Simulation summary

compound, system, functional, forming Si–Cl bond length [Å], Mayer bond order (MBO) of the Si–Cl bond being formed
transition state of the gas-phase ligand exchange VOCl3 + SiH3N(CH3)2 → VO(N(CH3)2)Cl2 + SiH3Cl, reaction path with 2S+1 = 1, ωB97X-D3(BJ), 2.19, 0.78
transition state for the gas-phase ligand-exchange reaction SnCl4 + SiF4 → SnCl3F + SiClF3, reaction path with 2S+1 = 1, ωB97X-D3(BJ), 2.18, 0.82